HISS gives a C dangling bond (backed by three Si) with added S near the interface of SiO2 on the polar faces of 4H-SiC (0.9 Å into the 4H-SiC from interface 2, the C face, (000-1), of 4H-SiC against SiO2) (remark: one site in one model; shallow levels aren't counted; a lower structure may be missing; its depth differs with its charge) a favoured charge state with the Fermi energy at the 4H-SiC VBM of 1 e and a stable charge state at the CBM of 4H-SiC of -1 e.